Calculated properties

| compound | space group | functional | remark | result |
|---|---|---|---|---|
| SrNiIn | Pnma | r2SCAN+rVV10 | - | electronic density of states near the Fermi level (within about 0.4 eV) 0.632 states/eV per atom |
| Al₃Ga₄P₂As₅ | Imm2, No. 44 | LAK | doubtful: it includes the strain energy of another functional's geometry | ΔHf -0.5 eV per atom |